{"formula": "Zn₄Cd₂SSe₅", "sg": "Cm", "case": "Al dopant on a Zn site (site 4 of 4), 1-in-12 replacement", "xc": "r²SCAN", "remark": "doubtful", "ΔE_sub [eV]": 0.97}
{"formula": "CuScMg₂", "sg": "C2/m", "case": "Cd dopant on a Mg site (12-fold site), 1-in-16 replacement", "xc": "r²SCAN", "ΔE_sub [eV]": -0.40}
{"formula": "RuMoNb₃", "sg": "C2/c", "case": "vanadium dopant on a Mo site, 1-in-6 replacement", "xc": "r²SCAN", "ΔE_sub [eV]": 0.17}
{"formula": "In3AlSb4", "sg": "Cm", "case": "Si substituting for Sb (site 7 of 8), 1 in 16", "xc": "GGA-PBEsol", "ΔE_sub [eV]": 0.93}
{"formula": "In₂CoZr₆", "sg": "P6̄2m", "case": "Hf dopant on a Zr site (13-fold site), 1-in-18 replacement", "xc": "r²SCAN", "ΔE_sub [eV]": 0.18}
{"formula": "SbTeBr", "sg": "P3m1", "case": "S dopant on a Te site, 1-in-9 replacement", "xc": "DFT-LDA", "ΔE_sub [eV]": -0.08}
{"formula": "Ga₄InTe₇", "sg": "Pmn2₁", "case": "Si dopant on a Ga site (site 2 of 2), 1-in-8 replacement", "xc": "r²SCAN", "ΔE_sub [eV]": 0.66}
{"formula": "GeS₂", "sg": "Fdd2", "case": "Mg dopant on a Ge site (site 1 of 2), 1-in-12 replacement", "xc": "DFT-LDA", "remark": "doubtful: it includes the strain energy of another functional's geometry", "ΔE_sub [eV]": 0.70}
{"formula": "ScCu5Ga7", "sg": "Cm", "case": "Zn substituting for Ga (next to 4 Cu, 9 Ga and 1 Sc), 1 in 14", "xc": "r²SCAN", "ΔE_sub [eV]": -0.09}
{"formula": "IrZrHf₂N", "sg": "Cmcm", "case": "Ru dopant on an Ir site, 1-in-6 replacement", "xc": "GGA-PBEsol", "ΔE_sub [eV]": 0.90}
{"formula": "InPt₂Mg", "sg": "P4/mmm", "case": "Zn dopant on an In site, 1-in-8 replacement", "xc": "r2SCAN+SOC", "ΔE_sub [eV]": -0.21}
{"formula": "Ni₃PtLa₂As₄", "sg": "C222", "case": "Co dopant on a Ni site (5-fold site), 1-in-9 replacement", "xc": "r2SCAN+rVV10", "ΔE_sub [eV]": 0.31}